Simulation summary

Calculations on the reaction O-H* + Ru(tmm)(CO)3 → O-Ru(CO)3(tmm·H)* (Ru(tmm)(CO)3 = tricarbonyl(trimethylenemethane)ruthenium) at a full inhibitor layer of tris(dimethylamino)(methyl)silane (bound by SiMe(NMe2)3 + H* → SiC5H15N2* + C2H7N; 0.7 per nm²) on methylated amorphous SiO2 as a model for SiOCH, with 2.8 Si–CH3 nm⁻² and 1.4 OH nm⁻² (lateral cell area 1.45 nm², under 10 Pa of gas) with transition-state theory on rev-vdW-DF2//r²SCAN+rVV10 (remark: not checked against measurements; one patch of a glass that a learned potential made; the product can fall back, so it assumes a further step that takes 1 s; the slab may have a lower form; with estimated vibrations) yield a log10 of the site-normalized net reaction rate in s⁻¹ at 150 °C, with competing channels neglected of -20.5, a log10 of the site-normalized net reaction rate in s⁻¹ at 250 °C, with competing channels neglected of -19.2 and a log10 of the site-normalized net reaction rate in s⁻¹ at 350 °C, with competing channels neglected of -18.4.